First-principles data

OSG network (SiCOH) of composition Si22C22O33H66 with as many CH3 groups as silicon atoms, reaction Si-CH3 + HCl → Si-Cl + CH4 of one molecule with one Si-CH3 bond, at one 1.85 Å bond picked for a low product, with the attacked Si bonded to 2 O and 2 C, and the leaving C to 3 H and 1 Si at angles of 110°, 111° and 112° to the bond by rev-vdW-DF2 on r2SCAN+rVV10 geometries (remark: barely checked against measurements; the glass is a bond-switching model; probably about 0.2 eV too low, to judge by coupled cluster on molecules) => reaction barrier measured from the free molecule and the empty glass 1.42 eV, reaction barrier measured from the molecule's most stable state beside the bond 1.27 eV
CaF2 (No. 225), fluorite-type structure, in shear on (111) along [11-2], other stresses relaxed by PBEsol (remark: past the first instability in r2SCAN) => τ_true(γ = 28%) 7.46 GPa
TiN (No. 225), migration of the O interstitial, at the highest saddle for diffusion in three dimensions, O next to 1 N and 3 Ti by r2SCAN => net Bader charge of oxygen -0.99 e, oxygen atomic volume V from Bader partitioning 7.7 Å3
amorphous SiO2 bearing 4.1 OH groups per square nanometer, C atom (in a molecule with no bond to the surface; bonded to 3 H and Hf; C-Hf 2.27 Å) of intact adsorbed HfCp2Me2, coverage 0.69 per nm² by r2SCAN ΔSCF on r2SCAN+rVV10 geometries (remark: not checked against measurements; one small patch, and a learned potential made the glass; the surface is metastable, as it has a lower form) => core-level C 1s binding-energy shift (relative to C bonded to 3 H and Hf in gaseous HfCp2Me2) 0.17 eV, initial-state part of the C 1s shift (relative to C bonded to 3 H and Hf in gaseous HfCp2Me2) 0.75 eV, final-state (screening) part of the C 1s shift (relative to C bonded to 3 H and Hf in gaseous HfCp2Me2) -0.58 eV
N on Se's site in free-standing monolayer SnSe (puckered) by r2SCAN+rVV10+SOC (remark: an unsure charge correction; such values missed their lab check) => (-/2-) double acceptor level above the valence band 1.52 eV, (-/2-) double acceptor level below the conduction band -0.22 eV, defect level ε(-1/-2) with respect to the vacuum level -3.13 eV
gaseous RhBr⁻, doublet, anion of: rhodium monobromide by B2GP-PLYP-D3(BJ)//ωB97X-D3(BJ) => quartet–doublet electronic energy gap (E_Q − E_D) 0.20 eV
4H-SiC (No. 186), point defect F_i, 4H polytype, charge -1, C3v symmetry, local vibrational mode: the highest of 2 found about its light atoms, mostly of atoms other than the defect's F by r2SCAN (remark: further local modes may be missing; may lie within the host's longitudinal optical band) => higher of the kinetic energy distribution (KED) fractions for the 2 carbon atoms 2.26 Å from the defect's fluorine 0.26, fraction of the mode's kinetic energy on a C atom 2.26 Å from the defect's F atom (smaller fraction of 2 such atoms) 0.24, squared amplitude of the normalized mass-weighted eigenvector on a C atom 2.27 Å from the defect F 0.22
solid B3N3H6 (SMILES B1NBNBN1), molecular crystal, space group P43212, 4 formula units per primitive cell by rev-vdW-DF2 => crystal density 1.180 g/cm3, lattice constant a 5.289 Å, lattice constant c 16.204 Å, lowest zone-center optical phonon frequency 44 cm⁻¹
Ti(NMe2)4 adsorbed on bare Ti(0001), coverage 0.84 per nm², intact by r2SCAN+rVV10 (remark: the slab's magnetism is unchecked; the slab's magnetism is probably much exaggerated; at best metastable, as a reacted form is lower in r2SCAN+rVV10) => shortest interfacial N-Ti bond, adsorbate N to substrate Ti 2.16 angstrom, maximum adsorption-induced Ti–N bond length change 0.195 angstrom, maximum adsorption-induced C–N bond length change 0.029 angstrom, maximum adsorption-induced C–H bond length change -0.010 angstrom
gaseous YH2, name: yttrium dihydride by ωB97X-D3(BJ) => Y Hirshfeld charge 0.53 e, per-atom H Hirshfeld charge -0.27 e, spin population (Hirshfeld) of the yttrium atom 0.96, spin population (Hirshfeld) of each hydrogen atom 0.02
WCl6 adsorbed on the clean Mo(110) surface, coverage 0.89 per nm², intact by r2SCAN+rVV10 (remark: this method missed its lab check; at best metastable, as a reacted form is lower in r2SCAN+rVV10) => adsorption energy E_ads (negative = exothermic) -4.27 eV
freestanding (100)-oriented Hf0.5Zr0.5O2 thin film 6 cation layers thick, cut from the ferroelectric orthorhombic Pca2_1 phase, polar axis c, Hf and Zr in alternate planes, bare by r2SCAN+rVV10 (remark: not checked against measurements) => mean bond distance from O to its 2 nearest-neighbor cations at the surface the polarization points toward 2.02 angstrom, mean net Bader charge of O coordinated to 2 metal atoms at the positive polar face -1.27 e, mean bond distance from O to its 3 nearest-neighbor cations at the surface the polarization points toward 2.08 angstrom, mean net Bader charge of O coordinated to 3 metal atoms at the positive polar face -1.31 e, mean bond distance from O to its 4 nearest-neighbor cations at the surface the polarization points toward 2.23 angstrom, mean net Bader charge of O coordinated to 4 metal atoms at the positive polar face -1.34 e